formula & method & remark & minimum bond length from adsorbed-species silicon to surface hafnium [Å] & minimum bond length from adsorbed-species iodine to surface hafnium [Å] & d(Cl–Si) in the adsorbate [Å] & longest Si–I bond in the adsorbed species [Å] \\
\hline
surface-bound SiClI$_{2}$ on (210)-oriented HfSi (silicon termination, axial lengths b < c < a) & rev-vdW-DF2 & some starts fell apart, so it may be short-lived & 2.64 & 2.94 & 2.11 & 2.75 \\